Computed values

Task: estimate the r2SCAN+rVV10 result for H2 adsorbed on amorphous SiO₂ with 4.1 OH/nm² after O-H* + Ru(cymene)(chd) → O-Ru(cymene)(chd·H)* (1.45 nm² cell) (remark: not checked against measurements; one patch of a glass that a learned potential made; the precursor's own reaction is doubtful; the slab has a lower form).
Answer: molecular adsorption energy (negative if bound) -0.14 eV